crystal; symmetry; case; theory; remark; result
zinc-blende AlAs; F-43m; Sb on Al's site, neutral; DFT (r2SCAN); -; on-site IFC of Sb (isotropic) 8.3 eV/Å²
Cu2O(100) with 5.6 bridging OH per nm² (a model of copper's native oxide); -; reaction Ru(chd)(CO)3 → Ru(chd)(CO)2* + CO (Ru(chd)(CO)3 = tricarbonyl(1,3-cyclohexadiene)ruthenium), 1.43 nm² cell, gas at 10 Pa; transition-state theory on r2SCAN+rVV10; this method missed its lab check on sticking probabilities; "common logarithm of the net per-site reaction rate in s⁻¹ at 150 °C, competition from other reactions ignored -6.6; common logarithm of the net per-site reaction rate in s⁻¹ at 250 °C, competition from other reactions ignored -5.2; common logarithm of the net per-site reaction rate in s⁻¹ at 350 °C, competition from other reactions ignored -4.4; common logarithm of the net per-site reaction rate in s⁻¹ at 450 °C, competition from other reactions ignored -3.9"
InGaZnO4 (R3m) with Zr on 25% of the Zn sites (3.1×10²¹ cm⁻³); -; crystal with Ga and Zn in separate layers, periodic array of neutral dopants, at the undoped r2SCAN lattice, no spin-orbit coupling; HSE06 on r2SCAN geometries; not checked against measurements; "Fermi energy measured from the bottom of the conduction band for rigid filling of the undoped host bands with as many electrons 2.748 eV; DOS at the Fermi level in the rigid-band approximation (undoped host, same electron density) 5.3e+21 per eV per cm³"
HfSiO₄ in non-crystalline form; -; reaction Si-O + H2O → Si-OH + H-O of one molecule with one Si-O bond, at one 1.61 Å bond picked as typical, with the attacked Si bonded to 4 O, and the leaving O to 1 Si and 2 Hf at angles of 96° and 159° to the bond, at the transition state; r2SCAN+rVV10; "a learned potential made the glass; other bonds change too; the attacked bond doesn't fully break"; "internuclear distance r between the attacked silicon and the leaving oxygen 1.68 angstrom; d(Si–O) between the attacked atom and the O from the molecule 2.78 angstrom; separation between the incoming molecule's O and the transferred H 1.64 angstrom; O···H distance (leaving atom to transferred atom) 1.01 angstrom"
gas-phase dissociative ionization e⁻ + Hf(tBu)(OMe)3 → Hf(tBu)(OMe)2 + OCH3⁺ (rearranged) + 2 e⁻; -; -; r2SCAN-D4//ωB97X-D3(BJ); not checked against measurements; reaction threshold energy from thermochemistry at 0 K 12.55 eV
rutile-type TiO₂ with 1 P on the Ti sublattice and 1 N on the O sublattice per 8-formula-unit cell; -; space group P1, lowest-energy configuration sampled, fully relaxed at zero pressure, a ≤ b in the parent rutile frame; DFT-LDA; "the same calculation in r2SCAN+rVV10 missed its lab check; the cell is polar, so this may be a frozen ferroelectric's response; undoped rutile TiO2 comes out much too soft"; "soft-mode frequency along the a axis 136 cm⁻¹; soft TO mode frequency for E ∥ b 108 cm⁻¹; c-axis soft-mode frequency 176 cm⁻¹; relative weight of the soft mode in the phonon part of the permittivity (E ∥ a) 0.16; soft-mode fraction of the ionic dielectric constant along b 0.10; soft-mode share of the c-axis lattice permittivity 0.21"
hydroxylated monoclinic HfO₂ (1̄11) facet with 2.3 terminal OH and 2.3 μ-OH groups per nm²; -; "C atom (in C8H8O2Ru; bonded to O and Ru; one of 2 alike) of the adsorbed product of the step Ru(chd)(CO)3 → Ru(chd)(CO)2* + CO (chd = 1,3-cyclohexadiene), at a coverage of 0.76/nm²"; r2SCAN ΔSCF on r2SCAN+rVV10 geometries; "its lab check passed, but had no case like this; the product may have lower forms"; EB(C 1s) (adsorbate-free surface E_vac = 0, calibrated to one experimental line) 291.91 eV
InGaZnO₄ (amorphous, quench rate = 270 K/ps); -; O atom (bonded to 1 In, 1 Ga and 2 Zn at 1.83 to 2.18 Å), quenched structure 2, no defects; LAK on r2SCAN geometries; "such values missed their lab check; a learned potential made the glass"; NQCC C_Q for ¹⁷O 2.72 MHz
amorphous Ga-Zn-O with Ga:Zn = 2:1; -; "Ga atom (neighbours O at 1.78, 1.87 and 1.89 Å; nearest metal Ga at 2.77 Å; 1.82 Å from the defect) with the most spin in its sphere at an O vacancy (charge +1; the missing O was bonded to 2 Ga and 2 Zn; nearest metals Ga at 1.8 Å, Ga at 2.0 Å, Zn at 2.5 Å, Zn at 2.5 Å and Zn at 2.8 Å)"; DFT (r2SCAN); "not checked against measurements; a learned potential made the glass; this method's Ga and In couplings were 30 to 70% too small in two measured radicals; the isotropic part lacks core polarization; this form is never the stable one in HSE06"; "A_iso(⁶⁹Ga) 1121 MHz; ⁶⁹Ga principal HFCC (smallest in magnitude) 1072 MHz; intermediate-magnitude ⁶⁹Ga A-tensor principal component 1074 MHz; ⁶⁹Ga HFC tensor principal value of greatest magnitude 1216 MHz"
SiH3N(CH3)2 adsorbed on Si-terminated tetragonal WSi2(112); -; -; rev-vdW-DF2; -; "nearest surface Si distance from adsorbate N 2.01 angstrom; longest intra-adsorbate C-N bond length 1.50 angstrom; N–Si bond distance in the adsorbate 1.84 angstrom; longest intra-adsorbate Si-H bond length 1.50 angstrom"
perovskite SrHfO3; -; (110) film at +2% biaxial strain, space group Pnma, pseudocubic axes a ≤ b, single domain at 0 K and fixed strain; DFT-LDA; not checked against measurements; "relative permittivity normal to the film between −1 and +1 MV/cm 27.5; through-thickness polarization induced by a 1 MV/cm field 2.35 μC cm⁻²; stored energy density U (E = 1 MV/cm, out of plane) 1.18 J/cm³"
gaseous GeCl2(PH3); -; name: dichloro(phosphine)germanium; binary-encounter-Bethe (BEB) theory on Hartree-Fock orbitals with an ωB97M-V threshold; not checked against measurements; "maximum total EI cross section 14.6 Å²; electron energy at the peak of the ionisation cross section 64 eV"
unmodified copper (111); -; ordered monolayer of the alkyne C10H18 (R-C≡CH → RCC* + ½ H2, R = octyl), 3.64 × 10¹⁴ molecules/cm², 1 per cell; optB88-vdW on rev-vdW-DF2 geometries; not checked against measurements; grafting energy per molecule from the vapour onto the ungrafted surface (favourable when negative) -1.52 eV
hydrogenated amorphous silicon carbonitride (SiCN:H) with 39% H (modelled as Si36N22C28H54); -; reaction Si-N + H2 → Si-H + H-N of one molecule with one Si-N bond, at one 1.79 Å bond picked for a low transition state, with the attacked Si bonded to 1 N and 3 C, and the leaving N to 3 Si at angles of 106° and 115° to the bond; r2SCAN+rVV10; the glass is a bond-switching model; "ZPE correction to the energy of the reactant complex (relative to the isolated molecule and pristine glass) 0.02 eV; ΔZPE of reaction (vs. free molecule + bare glass) 0.26 eV"
the reaction CH3C(CH2)(O)C(CH2)CH2* → CH3C(CH2)(O)C(CH)CH2* + H* on Ru(10-11); -; -; optB88-vdW//rev-vdW-DF2; the same calculation in rev-vdW-DF2 missed its lab check; forward activation barrier from the adsorbed reactant 0.53 eV
α-cristobalite SiO₂(101) slab with single (Q3) silanols at a coverage of 4.9 nm⁻²; -; "C atom (in C3H7Cl2Si; bonded to 2 H, C and Si) of the adsorbed product of the step O-H* + Si(nPr)Cl3 → O-Si(nPr)Cl2* + HCl, at a coverage of 0.61/nm²"; PBEsol ΔSCF on r2SCAN+rVV10 geometries; "not checked against measurements; the product may have lower forms"; core-level C 1s binding-energy shift (relative to C bonded to 2 H, C and Si in gaseous Si(nPr)Cl3) -0.45 eV